Simulation summary

At the r²SCAN+rVV10 level, a full inhibitor layer of hexanethiol (bound by HexSH → C6H13S* + ½ H2) on clean Mo(110) (inhibitor coverage 5.9 nm⁻² (molecules), 1.54 nm² cell) shows a mean length of the S-Mo bonds to the surface of 2.52 Å, a mean Bader charge of a molecule's largest adsorbed fragment of -0.62 e and a change in the cell's dipole moment from the uninhibited surface (positive if its positive end points outward) of 1.79 e Å.
At the optB88-vdW//r²SCAN+rVV10 level, HfCl4 adsorbed on a full inhibitor layer of phenylphosphonic acid (bound by PhPO3H2 → PC6H6O3* + ½ H2; 4.7 per nm²) on bare Cu(111) (1.48 nm² cell) (remark: not checked against measurements) shows a molecular adsorption energy (negative if bound) of -0.51 eV.
At the rev-vdW-DF2//r²SCAN+rVV10 level, the reaction Ta(NMe2)5 → Ta(NMe2)4* + NMe2* (Ta(NMe2)5 = pentakis(dimethylamido)tantalum) at a full inhibitor layer of bis(dimethylamino)dimethylsilane (bound by SiMe2(NMe2)2 → SiC4H12N* + C2H6N*; 1.3 per nm²) on bare TaN(100), cubic phase, distorted (supercell area of 1.54 nm²) (remark: not checked against measurements; from a constrained structure, not a true saddle; its electronic state is in doubt; the ideal slab's distortion is peculiar to this cell) shows a transition-state energy (relative to the separated reactants) of 0.77 eV, an activation barrier (from the adsorbed state) of 1.53 eV and a shift of the transition-state energy by the inhibitor (inhibited less uninhibited surface, each at its best site) of 2.79 eV.
At the transition-state theory on r²SCAN+rVV10 level, the reaction C11H26NSi* + H2O → C11H27NOSi + H* at a full inhibitor layer of (dimethylamino)dimethyl(octyl)silane (bound by SiMe2(nOct)(NMe2) → SiC11H26N* + CH3*; 1.3 per nm²) on clean W(110) (lateral cell area 1.48 nm², under 10 Pa of gas) (remark: this method missed its lab check on layers' densities and losses; crowded by its periodic images; the adsorbed and transition states count from slightly different forms of the surface; the loss may only thin the layer; the reference surface relaxed to a lower form) shows a log10 of the net rate per site in s⁻¹, ignoring competing reactions (150 °C) of -10.6, a log10 of the net rate per site in s⁻¹, ignoring competing reactions (250 °C) of -8.4, a log10 of the net rate per site in s⁻¹, ignoring competing reactions (350 °C) of -6.8 and a log10 of the net rate per site in s⁻¹, ignoring competing reactions (450 °C) of -5.7.
At the transition-state theory on r²SCAN+rVV10 level, the reaction O-[C3H9Si]* + ZnEt2 → O-ZnEt* + [C3H9Si]Et (ZnEt2 = diethylzinc) at a full inhibitor layer of (dimethylamino)trimethylsilane (bound by SiMe3(NMe2) + H* → SiC3H9* + C2H7N; 2.5 per nm²) on amorphous HfO2 with 6.7×10¹⁴ OH/cm² (lateral cell area 1.19 nm², under 10 Pa of gas) (remark: not checked against measurements; one patch of a glass that a learned potential made; with estimated vibrations) shows a log10 of the prefactor of the reaction from the adsorbed state in s⁻¹ (250 °C) of 11.0 and a log10 of the rate constant of the reaction from the adsorbed state in s⁻¹ (250 °C) of -9.3.
At the rev-vdW-DF2//r²SCAN+rVV10 level, the reaction O-H* + MoO2Cl2 → O-MoO2Cl* + HCl at a full inhibitor layer of phenylphosphonic acid (bound by PhPO3H2 + OH* → PC6H6O3* + H2O; 3.4 per nm²) on amorphous SiO2 with 4.1×10¹⁴ OH/cm² (supercell area of 1.45 nm²) (remark: not checked against measurements; a higher saddle may lie on the way; a surface atom is drawn up, over an unknown barrier; an unconfirmed saddle; one patch of a glass that a learned potential made; the slab has a lower form) shows a transition-state energy (relative to the separated reactants) of 1.47 eV and an activation barrier (from the adsorbed state) of 2.38 eV.
At the transition-state theory on optB88-vdW//r²SCAN+rVV10 level, bis(ethylcyclopentadienyl)ruthenium adsorbed on a full inhibitor layer of 1-octanethiol (bound by OctSH → C8H17S* + ½ H2; 5.6 per nm²) on pristine (100) surface of TiN (supercell area of 1.78 nm²) (remark: not checked against measurements; its electronic state is in doubt; with estimated vibrations) shows a log10 of the rate constant of molecular desorption in s⁻¹ (150 °C) of 11.7 and a log10 of the rate constant of molecular desorption in s⁻¹ (250 °C) of 13.0.
According to rev-vdW-DF2//r²SCAN+rVV10, the reaction HfCp2Me2 → C12H15Hf* + H* (by C-H scission; HfCp2Me2 = bis(cyclopentadienyl)dimethylhafnium) at a full inhibitor layer of butanethiol (bound by BuSH → C4H9S* + ½ H2; 5.7 per nm²), less one molecule per cell, on clean Ru(0001) (supercell area of 1.57 nm²) (remark: not checked against measurements; an unconfirmed saddle; the inhibitors move aside, over an unknown barrier) has a transition-state energy (relative to the separated reactants) of 1.54 eV, an activation barrier (from the adsorbed state) of 2.15 eV and a shift of the transition-state energy by the inhibitor (inhibited less uninhibited surface, each at its best site) of 2.57 eV.
According to r²SCAN+rVV10, the reaction N-H* + Ru(acac)2(CO)2 → N-Ru(acac)(CO)2* + Hacac (Ru(acac)2(CO)2 = bis(acetylacetonato)dicarbonylruthenium) on a-Si3N4 surface bearing 4.3 NH2 groups and 4.3 NH groups per nm² (supercell area of 2.33 nm²) (remark: this method missed its lab check on barriers; its edge-sharing tetrahedra may be unusually reactive; one patch of a glass that a learned potential made; the saddle may be that of another motion; the slab has a lower form) has an activation barrier (from the adsorbed state) of 1.40 eV and a transition-state energy (relative to the separated reactants) of 0.36 eV.
According to rev-vdW-DF2//r²SCAN+rVV10, the reaction CoCp(CO)2 → Co(CO)2* + C5H5* (CoCp(CO)2 = dicarbonyl(cyclopentadienyl)cobalt) on bare Co(0001) (0.84 nm² cell) (remark: not checked against measurements; a structure isn't fully relaxed; other bonds change too) has a reaction energy (from the separated reactants to the adsorbed products) of -2.55 eV.
According to optB88-vdW//r²SCAN+rVV10, the reaction O-H* + Ru(EtCp)2 → O-Ru(EtCp)* + EtCpH (Ru(EtCp)2 = bis(ethylcyclopentadienyl)ruthenium) at a full inhibitor layer of pyridine (bound by pyridine → pyridine*; 1.9 per nm²) on amorphous RuO2 film on Ru(0001) bearing 3.8 OH/nm² (model of the native oxide on Ru) (supercell area of 1.57 nm²) (remark: not checked against measurements; its electronic state is in doubt; one patch of a glass that a learned potential made; the reference layer relaxed to a lower form) has a reaction energy (from the separated reactants to the adsorbed products) of -0.07 eV.
At the transition-state theory on ωB97M-V//r²SCAN+rVV10 level, the reaction O-H* + GaCl3 → O-GaCl2* + HCl at a full inhibitor layer of aniline (bound by aniline + OH* → C6H6N* + H2O; 4.5 per nm²), less one molecule per cell, on amorphous Al2O3 with 7.2×10¹⁴ OH/cm² (lateral cell area 1.11 nm², under 10 Pa of gas) (remark: not checked against measurements; one patch of a glass that a learned potential made; the slab has a lower form; with estimated vibrations) shows a Arrhenius activation energy of the reaction from the adsorbed state (250 °C) of 0.82 eV, a log10 of the rate constant of the reaction from the adsorbed state in s⁻¹ (250 °C) of 5.2, a log10 of the reverse rate constant in s⁻¹ (250 °C) of 8.9, a Arrhenius activation energy of desorption of the gaseous product (250 °C) of 0.28 eV, a log10 of the rate constant of desorption of the gaseous product in s⁻¹ (250 °C) of 12.3 and a log10 of the reaction probability per collision (250 °C) of -0.9.